gaseous Rh(allyl), name: (allyl)rhodium
functional: binary-encounter-Bethe (BEB) theory on G0W0 levels//ωB97X-D3(BJ)
remark: not checked against measurements
total electron impact ionisation cross-section at 50 eV: 17.0 Å²
total electron impact ionisation cross-section at 70 eV: 17.5 Å²
total electron impact ionisation cross-section at 100 eV: 16.9 Å²
total electron impact ionisation cross-section at 200 eV: 13.3 Å²
total electron impact ionisation cross-section at 500 eV: 7.84 Å²
total electron impact ionisation cross-section at 1000 eV: 4.75 Å²

cubic CoSi$_{2}$ (Fm$\bar{3}$m), randomly distributed Zn_Co substitutional defects, 2.9 defects per 100 lattice sites, i.e. 9% of the Co sublattice
functional: DFT-PBEsol
minimum Zn–Zn nearest-neighbor distance: 3.79 Å
smallest separation between any zinc atom and its nearest cobalt neighbour: 3.73 Å
smallest separation between any zinc atom and its nearest silicon neighbour: 2.40 Å
minimum Co–Co nearest-neighbor distance: 3.75 Å
smallest separation between any cobalt atom and its nearest silicon neighbour: 2.23 Å
minimum Si–Si nearest-neighbor distance: 2.54 Å

cubic ordered Ga$_{0.75}$Al$_{0.25}$P (P$\bar{4}$3m), $\mathrm{Na_{i}}$, ordered alloy
functional: DD-RSH-CAM
nearest-neighbour Na–Ga distance, charge state +1: 2.56 Å

amorphous Ta$_{2}$O$_{5}$ with 4.7 OH groups/nm², C atom (in C3H9Si; bonded to 3 H and Si; one of 3 alike) of reacted SiMe3Cl (split into C3H9Si (on O) and Cl (with no bond to the surface)), surface concentration Γ = 0.79 nm⁻²
functional: r2SCAN ΔSCF on r2SCAN+rVV10 geometries
remark: its lab check passed, but had no case like this; one small patch, and a learned potential made the glass; the surface is metastable, as it has a lower form; other products may be lower
C 1s binding energy (referenced to the vacuum level of the adsorbate-free surface, calibrated to one measured line): 288.20 eV

hydroxyl-covered monoclinic ZrO$_{2}$($\bar{1}$11) with a bridging OH density of 4.5 × 10¹⁴ cm⁻², surface O atom (bonded to H and Zr, and to Ti of the adsorbate; 0.9 Å above the adsorbate-free surface's top heavy atom) beside intact adsorbed TiCl4, surface concentration Γ = 0.75 nm⁻²
functional: r2SCAN on r2SCAN+rVV10 geometries
remark: a bond of the surface opens
Bader charge on O in the ground state: -1.26 e
Bader atomic charge q(O) in the core-hole final state, hole charge counted: -0.81 e

amorphous phase of In-Ga-Zn-O with 2:3:1 cation stoichiometry, O atom (bonded to 1 In, 1 Ga and 1 Zn; 3.65 Å from the defect) at interstitial H (charge +1; as a hydroxyl; nearest metals Zn at 2.5 Å, In at 2.7 Å, Zn at 2.7 Å, In at 2.8 Å and Ga at 3.1 Å)
functional: HSE06 on r2SCAN geometries
remark: such values missed their lab check; a learned potential made the glass; includes a lasting rearrangement of the glass
¹⁷O quadrupolar coupling constant C_Q: 4.77 MHz

GaN(0001) with three Cl for every four top Ga atoms, one impact of a neutral 25 eV Kr atom, perpendicular impact on a slab at 0 K, lateral offsets of 1.42 Å from Cl lying 1.8 Å above the uppermost host atom and 0.16 Å from Ga lying 0.1 Å below it, depth positive below that atom
functional: r2SCAN molecular dynamics
remark: one trajectory, not a mean
projectile depth position (t = 66.5 fs): -1.40 Å
projectile depth position (t = 145.1 fs): -1.64 Å
projectile depth position (t = 209.7 fs): -2.83 Å
projectile depth position (t = 285.5 fs): -4.70 Å
projectile depth position (t = 330.4 fs): -6.00 Å

TiN (Fm-3m), adsorbed atomic C on the (100) surface, unreconstructed, with the step along [010], on the vicinal (501) surface with terraces 10.5 Å wide, one C per 8.4 Å of step, with C in the terrace's middle, bonded to 1 N of the terrace and 1 Ti of the terrace
functional: RPBE on rescaled PBEsol geometries
remark: not checked against measurements; a single point with large forces left, so relaxing it would change the energy; the surface rearranges with the guest at the step, so a lower structure may exist
energy relative to the most stable terrace site: 0.00 eV

H$_{2}$O adsorbed on Si-terminated Mo$_{3}$Si(110) precovered with 17.7 O per nm², simulation cell of 1.35 nm² in the surface plane
functional: rev-vdW-DF2
remark: this method missed its lab check on clean surfaces; the surface itself rearranges; the layer rearranges into a lower form than its reference; the layer has a lower arrangement that the search missed; may include a further rebuilding of the surface
E$_{ad}$ (negative = bound): -1.80 eV

amorphous indium zinc oxide with an atomic In:Zn ratio of 1:2, O atom (bonded to 4 Zn; 2.97 Å from the defect) at interstitial H (charge +1; as a hydroxyl; nearest metals Zn at 2.5 Å, In at 2.6 Å, Zn at 2.6 Å, Zn at 2.6 Å and In at 3.0 Å)
functional: LAK on r2SCAN geometries
remark: such values missed their lab check; a learned potential made the glass; includes a lasting rearrangement of the glass
¹⁷O quadrupolar coupling constant C_Q: 1.19 MHz

tetragonal Al$_{4}$Ca (I4/mmm), $\mathrm{N_{i}}$-$\mathrm{Va_{Al}}$ associate, vacancy on the 4e Al site, in a hole beside the vacant site
functional: r2SCAN + defect scattering theory
remark: not checked against measurements; less reliable, as a host atom has left its site
direction-averaged residual resistivity per atomic percent in the dilute limit: 45.1 μΩ cm per at.%
dilute-limit defect resistivity per at.% for current along a: 25.2 μΩ cm per at.%
Δρ$_{0}$,c per at.% in the dilute limit: 84.9 μΩ cm per at.%

TS-4 in the aqueous HF$_{2}$⁻ etching of silicon nitride, modelled as Si-N bond cleavage in the SiF$_{3}$-N(SiH$_{3}$)$_{2}$ cluster, 4 further explicit waters, etchant at 1 mol/L, associative path; at this point: Si-N breaks
functional: B3LYP-D4/C-PCM
Si–N(leaving group) distance: 3.404 Å
magnitude of the unstable-mode frequency: 36 cm-1

WOF$_{4}$* → WOF$_{3}$* + F* on Si-terminated tetragonal WSi$_{2}$(112) with 14.5 preadsorbed Si atoms/nm², simulation cell of 1.24 nm² in the surface plane
functional: harmonic transition-state theory on RPBE//rev-vdW-DF2
remark: an adsorbed state may be short-lived; the search may have missed a lower arrangement of the layer; may be too fast, as any rise to the separated fragments isn't counted
log10 k$_{fwd}$ (s⁻¹) at 200 °C: 7.0
log10 k$_{fwd}$ (s⁻¹) at 300 °C: 8.0
log10 k$_{fwd}$ (s⁻¹) at 400 °C: 8.6

heavily doped AlSb (F-43m) with 3.12% substitution of Al by Mg ([Mg] = 5.4×10²⁰ cm⁻³), periodic doping, neutral charge state, lattice vectors held at pristine r2SCAN+rVV10 values, SOC off
functional: DFT-r2SCAN
remark: not checked against measurements
free-hole density normalized to the dopant density (p/N$_{dop}$): 1

Zn-substituted BAs (F-43m, B-site dopant fraction 6.25%, dopant concentration 2.3×10²¹ cm⁻³), periodic neutral impurities, r2SCAN lattice of the undoped host, spin-orbit coupling neglected
functional: TASK on r2SCAN geometries
remark: not checked against measurements; the mass is rough, as the band is strongly mixed
folding-corrected band slope dE/dk at the Fermi surface relative to the undoped band's: 0.96

head-to-tail 90° (011) domain wall in Pca2_1 HfO$_{2}$ containing the Al_Hf–V_O defect complex, a twin that exchanges b and c, by the operation (a,c,b), charge +1, defect at (0.5, 0, 0.5) and (0.25, -0.25, 0.75) of the non-polar parent's cell, 3-fold O site, one defect per 74 Å² of wall, wall moving with oxygen staying in its cation tetrahedron
functional: r2SCAN on r2SCAN+rVV10 geometries
remark: not checked against measurements
domain-wall propagation barrier in the absence of the defect, at equal wall area: 0.064 eV

Ga vacancy with added 3 H near the interface of Si3N4 on the polar faces of Al0.25Ga0.75N, interface 1: metal-face Al$_{0.25}$Ga$_{0.75}$N(0001)/Si$_{3}$N$_{4}$, 3.2 Å into Al$_{0.25}$Ga$_{0.75}$N
functional: DFT-HSE06
remark: one site in one model; the defect moves or rebonds away from this site; not checked against measurements
binding energy (positive if bound) relative to 3 separate atoms of interstitial H 5.8 Å into the Al0.25Ga0.75N (Fermi level at the VBM of Al0.25Ga0.75N): -0.47 eV

polar orthorhombic HfO$_{2}$ (Pca2$_{1}$), $\mathrm{Sr_{Hf}}$-$\mathrm{H_{i}}$ associate, charge-state-specific ground-state geometry
functional: DD-r2SCAN
remark: not checked against measurements
defect relaxation volume in charge state -3 at E$_{F}$ = E$_{VBM}$: 17.4 Å3
relaxation volume for q = -3, E$_{F}$ at the CBM: 12.0 Å3
slope of defect formation energy vs. (001) biaxial tensile strain, charge state -3, Fermi level at VBM: -238 meV/%
strain derivative of the defect formation energy under uniaxial tension along [100], charge state -3, Fermi level at the VBM: -24 meV/%

cubic W (Im$\bar{3}$m), Ta replacing W at a ⟨100⟩ dislocation of edge character, dislocation with b = ⟨100⟩ lying along ⟨011⟩ in the (011) slip plane, defect–image distance 8.9 Å along the line
functional: DFT-PBEsol
d$_{NN}$(Ta) in the bulk: 2.75 Å
Löwdin partial charge of Ta in bulk material: 0.07 e

A-La$_{2}$O$_{3}$, $\mathrm{Ge_{La}}$, overall spin moment 1 μB when the defect charge is 0, 0 μB when it is -1, metastable arrangement when it is -1
functional: DD-r2SCAN
remark: one charge is never the lowest (negative U); one vibration describes it poorly; the host also self-traps holes; such barriers missed their lab check, and real ones can be far lower
classical hole capture barrier at charge -1 from the configuration coordinate diagram: 1.05 eV
hole capture barrier from Marcus theory (initial charge state -1): 0.37 eV

amorphous phase of In-Ga-Zn-O with 5:1:3 cation stoichiometry, O atom (neighbours Zn at 1.99 Å (which has 3 O), In at 2.13 Å (5 O), In at 2.25 Å (6 O), In at 2.41 Å (5 O); 2.51 Å from the defect) at an O vacancy (charge 0; the missing O was bonded to 2 In and 2 Zn; nearest metals Zn at 1.6 Å, Zn at 1.7 Å, In at 2.0 Å, In at 2.3 Å and Ga at 3.3 Å), 1 eV broadening, energies calibrated against the measured ZnO peak
functional: LAK with a full core hole on r2SCAN geometries
remark: such values missed their lab check; a learned potential made the glass; the structure isn't a minimum in HSE06
leading-edge position of the O K-edge XAS at σ$_{abs}$ = 0.25 Mb: 530.65 eV
intensity-weighted mean energy of the O K-edge absorption (528–548 eV): 538.11 eV
energy of the 1st of 2 peaks in the oxygen K-edge X-ray absorption spectrum: 532.9 eV
O K-edge absorption peak energy (2nd of 2 peaks): 537.9 eV

an O vacancy near the interface of amorphous SiO2 on β-Ga2O3(-201), 1.5 Å into the amorphous SiO2 from interface 1, total charge +1, reaction: among the atoms of Si-H-Si, a step that breaks Ga-O, O-Si and Si-H and forms Ga-O, Ga-O and O-H
functional: HISS + transition-state theory with a kT/h prefactor
remark: one path at one site in one model; a more direct path may be much lower; may include a change elsewhere in the stack; not checked against measurements
log10(k$_{f}$/s⁻¹) with zero-point energy correction at 125 °C: -28.1
log10(k$_{f}$/s⁻¹) with zero-point energy correction at 400 °C: -11.1
log10(k$_{rev}$/s⁻¹) with zero-point energy correction at 125 °C: -6.6
log10(k$_{rev}$/s⁻¹) with zero-point energy correction at 400 °C: 1.6

hydrolytic cleavage of the zirconium–oxygen bond of the ZrO$_{2}$ model compound Zr(OH)$_{3}$-OZr(OH)$_{3}$ facilitated by aqueous NH$_{3}$, 3 additional explicit water molecules, 1 M etchant, hydrolysis
functional: PBE0-D3(BJ)/SMD//B3LYP-D4
remark: this method missed its lab check; includes the metal's uptake of water; the metal may hold too few waters; forms with a further bridge, which can be much lower, were left out
Gibbs free energy of association of the separated reactants into the reactant complex at 25 °C: -67.7 kJ/mol
product-complex free energy at 25 °C, referenced to the free reactants: -30.7 kJ/mol

interstitial O near the interface of SiO2 on GaN(1-100), 5.4 Å into the GaN from interface 1, bonded to 4 Ga at charge +2, bonded to 1 Ga + 1 N at charge 0
functional: HISS
remark: one site in one model; includes a wider rearrangement of the stack; the defect moves or rebonds away from this site; the same calculation in HSE06 missed its lab check
(+2/+1) charge transition level above the VBM of GaN: 1.60 eV
(+1/0) charge transition level above the VBM of GaN: 1.77 eV

bare Rh(111) surface, surface Rh atom (bonded to 9 Rh, and to W of the adsorbate; 0.2 Å above the adsorbate-free surface's top heavy atom) beside the adsorbed product of the step WF6 → WF5* + F*, surface concentration Γ = 1.01 nm⁻²
functional: PBEsol ΔSCF on r2SCAN+rVV10 geometries
remark: its lab check passed, but had no case like this; the product may have lower forms
Rh 3d5/2 core-level binding energy (CLBE, Fermi-level reference, aligned to one measured peak): 307.36 eV
Rh 3d5/2 core-level shift with respect to the substrate line: 0.14 eV

RuAl (Pm-3m), Rh migration by the vacancy mechanism, on Al's site, paired with a vacancy of Al
functional: DFT-r2SCAN
remark: in the lowest pair an atom of Ru has filled the Al vacancy and left its own site empty
Bader charge of Rh in the lowest-energy configuration: -0.32 e
μ(Rh) in the lowest-energy state: 0.12 Bohr magnetons
defect relaxation volume in the ground state: -1.3 Å3
d$_{min}$(Rh-Ru) in the lowest-energy configuration: 2.55 Å
d$_{min}$(Rh-Al) in the lowest-energy configuration: 2.84 Å

Ge, $\mathrm{Mo_{Ge}}$, charge-state-specific ground-state geometry
functional: DFT-HSE06
change in defect formation energy at -1.5% volumetric strain under hydrostatic deformation, charge state 0: 33 meV
change in defect formation energy at +1.5% volumetric strain under hydrostatic deformation, charge state 0: -31 meV
ΔE$_{f}$ at -2% biaxial strain in the (001) plane, lowest-energy defect orientation, q = 0: 38 meV
ΔE$_{f}$ at +2% biaxial strain in the (001) plane, lowest-energy defect orientation, q = 0: -68 meV
formation energy at -1% strain under [110] uniaxial stress relative to the unstrained crystal, charge state 0, energetically most favourable orientation: 11 meV
formation energy at +1% strain under [110] uniaxial stress relative to the unstrained crystal, charge state 0, energetically most favourable orientation: -16 meV

transition state for N diffusion into Ru(10$\bar{1}$1), Γ_N = 10.6 nm⁻² (7 atoms per cell), only the most weakly bound adatom displaced, between the most stable site 0–2.15 Å deep and the most stable site 2.15–4.3 Å deep
functional: rev-vdW-DF2
N vib. freq. (fixed host, lower of 2 modes ⊥ to path): 756 cm-1
higher of the two N vibrational frequencies perpendicular to the path (host atoms fixed): 768 cm-1

the gas-phase ion-pair formation e⁻ + C2F5CH2OH → C2F5⁻ + CH2OH⁺ + e⁻, parent molecule: 2,2,3,3,3-pentafluoro-1-propanol
functional: CCSD(T)//ωB97X-D3(BJ)
remark: not checked against measurements
thermochemical onset at 0 K: 9.58 eV

gaseous YI2(OH), name: hydroxodiiodoyttrium
functional: binary-encounter-Bethe (BEB) theory on G0W0 levels//ωB97X-D3(BJ)
remark: not checked against measurements
total electron impact ionisation cross-section at 70 eV: 17.7 Å²
total electron impact ionisation cross-section at 100 eV: 16.4 Å²
total electron impact ionisation cross-section at 200 eV: 12.2 Å²
total electron impact ionisation cross-section at 500 eV: 6.85 Å²
total electron impact ionisation cross-section at 1000 eV: 4.09 Å²

O interstitial near where Al$_{2}$SiO$_{5}$ meets the (0001) face of GaN, 3.1 Å into the amorphous Al2SiO5 from interface 2, the N face, (000-1), of GaN against Al2SiO5, bonded to 1 Al + 1 O at charge +1, bonded to 1 Al + 1 Si at charge -2, Fermi level at the VBM of GaN, against O2 molecules
functional: HISS
remark: one site in one model; includes a wider rearrangement of the stack; the defect moves or rebonds away from this site; not checked against measurements
E$_{f}$ (q = -2): 5.31 eV

P on W's site in free-standing monolayer 2H-WSe2
functional: r2SCAN+rVV10
remark: such values missed their lab check
E(−1/−2) - E$_{VBM}$: 2.29 eV
E$_{CBM}$ - E(−1/−2): -0.58 eV
ε(-1/-2) − E$_{vac}$: -3.06 eV